DFT results

compound & space group & system & method & VBM depth below vacuum [eV] \\
\hline
BaSb$_2$F$_8$ & C2/m & (11$\bar{1}$) facet, F-terminated, with 2 F beneath, from the bulk band edges & r2SCAN+rVV10 & 7.14 \\
Ca$_2$ScMoO$_6$ & P2$_1$/c & (001) facet, Ca$_2$O$_2$-terminated, with 2 O beneath, from the bulk band edges & r2SCAN+U & 3.07 \\